{"compound": "atomic F adsorbate on the Si-terminated ZrSi2 (021) facet", "system": "axes c < a < b, 1.6 F atoms/nm², most stable site", "method": "rev-vdW-DF2", "ν_min(F) (lowest of 3 modes, fixed host) [cm⁻¹]": 159, "second lowest of the three F normal-mode frequencies in a rigid host [cm⁻¹]": 191, "vibrational wavenumber of F in the frozen host (highest of its three modes) [cm⁻¹]": 469}